First-principles data

We ran r2SCAN meta-GGA on Ni<sub>9</sub>Zn<sub>2</sub>Al (P4/mmm, #123) and found that its bulk modulus K is 196 GPa.
We ran r2SCAN meta-GGA on Ba2Ir2As2N (P-1) and found that its optical dielectric constant (real part, 633 nm) is 2.7 and its imaginary permittivity ε″ at 633 nm is 9.0.
When Ga<sub>3</sub>AlBr<sub>6</sub> (Cmc2<sub>1</sub>, #36) is calculated with r²SCAN+rVV10, the effective mass of holes in the a direction is 1.9 mₑ, the hole eff. mass (c direction) is 3.8 mₑ and the effective mass of holes in the b direction is 12 mₑ.
We ran r²SCAN shifted to the HSE06 gap on AgHg<sub>3</sub>F<sub>7</sub> (C2/m, #12) and found that its refractive index at 15° from [001] at a wavelength of 589 nm is 1.78, its index of refraction at 47° to the a-axis for a wavelength of 589 nm is 1.79 and its index of refraction along b at a wavelength of 589 nm is 1.85.
When MgAuIn (P-62m, #189) is calculated with r2SCAN meta-GGA, the imaginary part of the dielectric constant due to interband transitions at 3 eV is 8.5 and the imaginary part of the dielectric constant due to interband transitions at 5 eV is 2.8.
When Sc<sub>5</sub>PdAu<sub>4</sub> (P4/mmm, #123) is calculated with r2SCAN meta-GGA, the shortest Sc–Pd bond length is 2.88 Å and the shortest Sc–Au bond length is 2.92 Å.
When La<sub>2</sub>Mg<sub>7</sub> (R-3m, #166) is calculated with r2SCAN meta-GGA, the optical dielectric constant (real part, 633 nm) is -12 and the imaginary permittivity ε″ at 633 nm is 18.
We ran r2SCAN meta-GGA on Ti<sub>4</sub>C<sub>2</sub>SbTe (P-6m2, #187) and found that its imaginary part of the dielectric constant due to interband transitions at 3 eV is 12 and its imaginary part of the dielectric constant due to interband transitions at 5 eV is 13.
We ran r²SCAN+rVV10 on AgSn3Se4 (I4/mmm) and found that its EFG V<sub>zz</sub> (Ag) is 1.96 ×10²¹ V/m² and its silver electric field gradient (EFG) asymmetry parameter is 0.00.
When YAgAu (Cmcm, #63) is calculated with r2SCAN meta-GGA, the unscreened plasma frequency is 4.33 eV, the RMS Fermi velocity is 6.45 ×10⁵ m/s, the product of resistivity and mean free path is 18.2 ×10⁻¹⁶ Ω m², the lowest Drude plasma frequency is 4.21 eV, the maximum plasma frequency is 4.48 eV and the ρ × λ (best axis) is 16.8 ×10⁻¹⁶ Ω m².
When Fe4Te3S (P4mm) is calculated with r²SCAN+rVV10 shifted to the HSE06 gap, the long-wavelength refractive index is 3.38, the high-frequency dielectric constant is 11.4, the index of refraction at 589 nm is 4.64, the zero-frequency electronic birefringence Δn(0) is 0.774, the Δn at 589 nm is 2.288 and the optical absorption edge at 1 μm⁻¹ (direct transitions only) is 1.04 eV.
We ran r²SCAN+U on RbAlCrF<sub>6</sub> (Imma, #74) and found that its F 2p orbital occupancy per atom is 5.7 and its occupied F 2p band center relative to the valence band maximum is -6.43 eV.